Calculated properties

Calculations on rhombohedral GaAl2ScO6 [R3] with HSE (remark: doubtful: it includes the strain energy of another functional's geometry) yield a mixing energy relative to Sc3GaO6 and Al3GaO6 in the R3 structure of 27.46 meV/atom.